{"compound": "amorphous Si3N4 with 4.3 NH2 and 4.3 NH per nm²", "system": "reaction N-H* + AlHMe2 → N-AlMe2* + H2 (AlHMe2 = hydridodimethylaluminium), 1.16 nm² cell, gas at 10 Pa", "method": "transition-state theory on ωB97M-V//r²SCAN+rVV10", "remark": "r2SCAN+rVV10 missed its lab check on sticking probabilities; a higher saddle may lie on the way; its edge-sharing tetrahedra may be unusually reactive; one patch of a glass that a learned potential made; the slab has a lower form", "log10 of the site-normalized net reaction rate in s⁻¹ at 150 °C, with competing channels neglected": 2.8, "log10 of the site-normalized net reaction rate in s⁻¹ at 250 °C, with competing channels neglected": 4.3, "log10 of the site-normalized net reaction rate in s⁻¹ at 350 °C, with competing channels neglected": 4.4, "log10 of the site-normalized net reaction rate in s⁻¹ at 450 °C, with competing channels neglected": 4.3}
{"compound": "dried amorphous SiO2, with strained, exposed Si and 1.4 free OH per nm²", "system": "reaction O-H* + SiMe3(NMe2) → O-SiMe3* + HNMe2 (SiMe3(NMe2) = (dimethylamino)trimethylsilane), 1.45 nm² cell, gas at 10 Pa", "method": "transition-state theory on r²SCAN+rVV10", "remark": "this method missed its lab check on sticking probabilities; one patch of a glass that a learned potential made; the slab has a lower form; with estimated vibrations", "log10 of the site-normalized net reaction rate in s⁻¹ at 150 °C, with competing channels neglected": -2.5, "log10 of the site-normalized net reaction rate in s⁻¹ at 250 °C, with competing channels neglected": 0.8, "log10 of the site-normalized net reaction rate in s⁻¹ at 350 °C, with competing channels neglected": 1.2, "log10 of the site-normalized net reaction rate in s⁻¹ at 450 °C, with competing channels neglected": 1.0}